Within r2SCAN+rVV10, a single cobalt adatom on Ta(110) whose surface layer is a quarter Bi (remark: the adatom is metastable, as it's lower once it enters or rearranges the surface; probably depends on the cell's size; functionals disagree on its spin; the added element's arrangement is assumed) is found to have a distance to the nearest Ta atom (at its lowest site) of 2.39 Å, a height above the clean surface's outermost atom (at its lowest site) of 0.58 Å, a Bader charge (at its lowest site) of -0.60 e and a magnitude of its Hirshfeld spin moment (at its lowest site) of 1.38 μB.
Within rev-vdW-DF2, an isolated In adatom on clean Ta-terminated θ-TaN(0001) is found to have a distance to the nearest Ta atom (at its lowest site) of 3.01 Å, a height above the clean surface's outermost atom (at its lowest site) of 2.47 Å, a Bader charge (at its lowest site) of 0.08 e and a magnitude of its Hirshfeld spin moment (at its lowest site) of 0.00 μB.
a single F adatom on uncoated TaC(100) was studied in r2SCAN+rVV10, where its distance to the nearest Ta atom (at its lowest site) equals 1.90 Å, its height above the clean surface's outermost atom (at its lowest site) equals 2.01 Å, its Bader charge (at its lowest site) equals -0.70 e and its magnitude of its Hirshfeld spin moment (at its lowest site) equals 0.00 μB.